| Compound | Theory | Remark | Result |
|---|---|---|---|
| amorphous Al34Ti13Te53 oxide | r²SCAN+rVV10 | a learned potential made the glass | dens. 4.67 g/cm3 |
| a-Fe85Co5B10 (at.%) | r2SCAN meta-GGA | a learned potential made the glass | dens. 7.56 g/cm3 |
| melt-quenched amorphous (In2O3)0.46(SnO2)0.54 | r²SCAN+rVV10 | a learned potential made the glass | dens. 6.77 g/cm3 |
| melt-quenched amorphous Si0.94Y0.06O1.09N0.587 | r²SCAN+rVV10 | a learned potential made the glass | dens. 2.81 g/cm3 |
| melt-quenched amorphous (In2O3)0.67(Ga2O3)0.17(Al2O3)0.16 | r²SCAN+rVV10 | a learned potential made the glass | dens. 6.16 g/cm3 |
| amorphous Fe80P13C7 | r2SCAN meta-GGA | a learned potential made the glass | dens. 7.17 g/cm3 |
| melt-quenched amorphous (In2O3)0.481(ZnO)0.519 | r²SCAN+rVV10 | a learned potential made the glass | mass density ρ_m 6.551 g/cm3; tensile modulus 99.627 GPa; average cation coordination 5.143; mean bond length 2.111 Å; formation energy per atom -1.699 eV/atom |
| amorphous Ge27Se26Te26S21 | r²SCAN+rVV10 | a learned potential made the glass | mass density ρ_m 4.268 g/cm3; tensile modulus 18.584 GPa; ⟨CN⟩ 2.573; mean bond length 2.424 Å; formation energy per atom -0.143 eV/atom |